Calculated properties

Formula	Symmetry	System	Theory	Remark	Result
InP	#216	PKA on the In sublattice, one simulation of a primary knock-on atom with 4 bonds to phosphorus, 0 K cell of 144 atoms, launched with 10.9 eV roughly 3° off [-1-1-1] and 68° from head-on toward a bonded neighbor, launch line passing 2.2 Å from the phosphorus atom 4.4 Å ahead	r2SCAN molecular dynamics	-	final number of indium vacancies (V_In) 1; final number of phosphorus vacancies (V_P) 0.00; number of surviving interstitials, off-site atoms and antisites 1; number of replacement atoms (excluding antisites) 0.00; final distance of the primary recoil atom from its original lattice site 5.0 Å
(101) surface of α-cristobalite SiO2 with a single-silanol density of 4.9 nm⁻²	-	surface O atom (bonded to Si, and to Zr of the adsorbate; 0.2 Å below the adsorbate-free surface's top heavy atom) beside the adsorbed product of the step O-Zr(C5H5)(NMe2)2* + O3 → O-Zr(C5H5)(NMe2)(NMeCH2-OOOH)* (earlier: ZrCp(NMe2)3 binds at O-H and loses NMe2 as HNMe2), adsorption density 0.61 nm⁻²	PBEsol ΔSCF on r2SCAN+rVV10 geometries	its lab check passed, but had no case like this; the product may have lower forms	binding energy offset of the oxygen 1s photoemission peak from the substrate's own peak -1.41 eV
amorphous In-Zn oxide (In:Zn = 2:1)	-	O atom (bonded to 3 In and 1 Zn at 2.07 to 2.21 Å), defect-free, quenched sample 6	LAK on r2SCAN geometries	such values missed their lab check; a learned potential made the glass	¹⁷O quadrupolar coupling constant C_Q -2.57 MHz
SiF3 adsorbed on Si-terminated Mo3Si(110) precovered with 14.8 Si per nm²	-	1.35 nm² cell	rev-vdW-DF2	this method missed its lab check on clean surfaces; the surface itself rearranges; the layer has a lower arrangement that the search missed	ΔEf (vs. HF(g), SiH4(g), H2(g)) -4.51 eV; ΔE_ads relative to the clean surface (positive = weaker adsorption) 0.09 eV